Calculated properties

beta-Si3N4, point defect Zr(Si), charge -1, spin 1/2, about Cs symmetry by DD-PBE0 on HSE06 geometries => total spin population on the N atoms 0.27 electrons, total spin population on the Si atoms 0.24 electrons, total spin population on the Zr atoms 0.49 electrons
sinoite (Si2N2O), nearest-neighbor V(O)–V(Si) pair, charge 0, spin 1, about C1 symmetry by PBEsol on HSE06 geometries (remark: the ground state is unsure) => total spin population on the N atoms 1.88 electrons, total spin population on the O atoms 0.04 electrons, total spin population on the Si atoms 0.08 electrons